Calculated properties

amorphous In-Ga oxide (In:Ga = 1:1), In atom (bonded to 6 O; to 5 O without the defect; 3.90 Å from the defect) at an O vacancy holding one H (charge -1; as H on metal; the missing O was bonded to 1 In and 2 Ga; nearest metals In at 1.5 Å, Ga at 1.7 Å, Ga at 2.7 Å, Ga at 3.5 Å and In at 3.7 Å) | LAK on r2SCAN geometries (remark: such values missed their lab check, which had only other elements; a learned potential made the glass; metals trap two of the electrons, and in HSE06 such forms are almost never as stable as charge +1) | ¹¹⁵In quadrupolar coupling constant C_Q: 239 MHz
amorphous In2O3, In atom (bonded to 4 O at 2.02 to 2.15 Å), defect-free, quenched sample 2 | HSE06 on r2SCAN geometries (remark: such values missed their lab check, which had only other elements; a learned potential made the glass) | ¹¹⁵In quadrupolar coupling constant C_Q: 202 MHz
low-density amorphous InGaZnO4 (5.24 g/cm³), In atom (bonded to 5 O; 2.57 Å from the defect) at interstitial H (charge +1; as a hydroxyl; nearest metals Zn at 2.4 Å, In at 2.6 Å, Zn at 2.6 Å, Zn at 2.8 Å and In at 2.9 Å) | r2SCAN (remark: such values missed their lab check, which had only other elements; a learned potential made the glass) | ¹¹⁵In quadrupolar coupling constant C_Q: 246 MHz | quadrupolar asymmetry: 0.25
non-crystalline In–Ga–Zn oxide with [In]:[Ga]:[Zn] = 2:2:1, In atom (bonded to 5 O at 2.07 to 2.33 Å), defect-free, quenched sample 6 | HSE06 on r2SCAN geometries (remark: such values missed their lab check, which had only other elements; a learned potential made the glass) | ¹¹⁵In quadrupolar coupling constant C_Q: -76 MHz
a-In-Ga-O (cation ratio In:Ga = 3:1), In atom (bonded to 5 O at 2.05 to 2.14 Å), defect-free, quenched sample 1 | r2SCAN with semicore states (remark: such values missed their lab check, which had only other elements; a learned potential made the glass) | ¹¹⁵In quadrupolar coupling constant C_Q: -69 MHz
non-crystalline In–Ga–Zn oxide with [In]:[Ga]:[Zn] = 4:1:1, In atom (bonded to 6 O; 3.21 Å from the defect) at an O vacancy holding two H (charge +2; as one H on metal and a hydroxyl; the missing O was bonded to 4 In; nearest metals In at 2.1 Å, In at 2.2 Å, In at 2.3 Å, In at 2.7 Å and In at 3.6 Å) | LAK on r2SCAN geometries (remark: such values missed their lab check, which had only other elements; a learned potential made the glass; includes a lasting rearrangement of the glass; the sign means little, as η is near 1) | ¹¹⁵In quadrupolar coupling constant C_Q: 160 MHz
non-crystalline In–Ga–Zn oxide with [In]:[Ga]:[Zn] = 4:2:3, In atom (bonded to 5 O; 3.37 Å from the defect) at an O vacancy (charge +2; the missing O was bonded to 3 In and 1 Ga; nearest metals In at 2.0 Å, In at 2.4 Å, In at 2.7 Å, Ga at 2.9 Å and In at 3.2 Å) | HSE06 on r2SCAN geometries (remark: such values missed their lab check, which had only other elements; a learned potential made the glass) | ¹¹⁵In quadrupolar coupling constant C_Q: -272 MHz
non-crystalline In–Ga–Zn oxide with [In]:[Ga]:[Zn] = 3:1:2, In atom (with a share of the trapped electrons; neighbours O at 2.16, 2.16, 2.21, 2.29 and 2.29 Å; nearest metal In at 2.96 Å; 1.89 Å from the defect) at an O vacancy (charge 0; the missing O was bonded to 2 In and 1 Ga; nearest metals In at 1.7 Å, In at 1.9 Å, Ga at 2.3 Å, In at 3.3 Å and In at 3.7 Å) | HSE06 on r2SCAN geometries (remark: such values missed their lab check, which had only other elements; a learned potential made the glass; it may ionize in a larger cell) | ¹¹⁵In quadrupolar coupling constant C_Q: 159 MHz | quadrupolar asymmetry: 0.16